We ran r²SCAN on C on Al's site next to F on O's site in α-Al2O3 (R-3c) (charge +3, C1 symmetry, atom: the defect's C, with 3 O as neighbours) and found that its on-site force constant along the stiffest axis (all other atoms fixed) is 67.2 eV/Å², its middle eigenvalue of the on-site force-constant matrix with all other atoms held fixed is 65.8 eV/Å² and its smallest eigenvalue of the on-site force-constant matrix with all other atoms held fixed is 24.0 eV/Å².
We ran r²SCAN on In on Sn's site next to N on O's site in rutile SnO2 (P42/mnm) (charge +3, C1 symmetry, atom: the defect's N, with 2 O and 1 In as neighbours) and found that its on-site force constant along the stiffest axis (all other atoms fixed) is 37.0 eV/Å², its middle eigenvalue of the on-site force-constant matrix with all other atoms held fixed is 24.9 eV/Å² and its smallest eigenvalue of the on-site force-constant matrix with all other atoms held fixed is 6.55 eV/Å².
We ran r²SCAN on a S–H defect pair (S(As)–H(i)) in CuAu-I ordered GaInAs2 (In and Ga in alternate (001) planes (the real alloy is mostly random), charge 0, Cs symmetry, atom: the defect's H, with 1 Ga as neighbours) and found that its on-site force constant along the stiffest axis (all other atoms fixed) is 10.6 eV/Å², its middle eigenvalue of the on-site force-constant matrix with all other atoms held fixed is 2.28 eV/Å², its smallest eigenvalue of the on-site force-constant matrix with all other atoms held fixed is 1.79 eV/Å² and its harmonic zero-point energy difference (H minus D) is 57 meV.
We ran r²SCAN on a Hf–Si defect pair (Hf(Zr)–Si(Zr)) in monoclinic zirconium(IV) oxide (P21/c) (charge 0, C1 symmetry, atom: the defect's Si, with 4 O as neighbours) (remark: the structure may be metastable in r2SCAN) and found that its on-site force constant along the stiffest axis (all other atoms fixed) is 41.3 eV/Å², its middle eigenvalue of the on-site force-constant matrix with all other atoms held fixed is 39.3 eV/Å² and its smallest eigenvalue of the on-site force-constant matrix with all other atoms held fixed is 27.0 eV/Å².